Computed values

Compound & Symmetry & Case & Functional & Density of states within about 0.2 eV of the Fermi energy [states/eV per atom] \\
\hline
intermetallic CaRhZn & Pnma & (010)-oriented surface, 4.4 Å film & r2SCAN+SOC & 0.420 \\